DFT-r2SCAN run on YPtCuSi₂ (I-4m2) finished: bulk modulus = 145 GPa
r2SCAN+rVV10 run on Ag₂In₂SeS₃ (C2) finished: bulk modulus = 58 GPa
r2SCAN+rVV10 run on BaSb₂Se₄ (P2₁/c) finished: bulk modulus = 31 GPa
DFT-r2SCAN run on Y4Ru2Au (R-3m) finished: bulk modulus = 90 GPa
r2SCAN+rVV10 run on CsSbCl6 (C2/c) finished: bulk modulus = 14 GPa
DFT-r2SCAN run on Ti₂PtCuGa₂ (P-6m2) finished: bulk modulus = 153 GPa
r2SCAN+rVV10 run on AgRuF7 (P21/c) finished: bulk modulus = 25 GPa
DFT-r2SCAN run on CaPd₅Sn (P4/mmm) finished: bulk modulus = 117 GPa
r2SCAN+U run on β2-Na₂UF₆ finished: bulk modulus = 59 GPa
DFT-r2SCAN run on Co₅Si (Cmmm) finished: bulk modulus = 183 GPa
DFT-r2SCAN run on TiV₂N (P4/nmm) finished: bulk modulus = 200 GPa
r2SCAN+U run on cobalt tantalate (P321) finished: bulk modulus = 223 GPa
r2SCAN+rVV10 run on PdAuTe₄ (P2/m) finished: bulk modulus = 40 GPa
DFT-r2SCAN run on Mg₄PdAg₃ (P4/mmm) finished: bulk modulus = 77 GPa
r2SCAN+U run on Ca₃NiTiO₆ (R-3c) finished: bulk modulus = 121 GPa
DFT-r2SCAN run on LaRuRhP2 (I-4m2) finished: bulk modulus = 130 GPa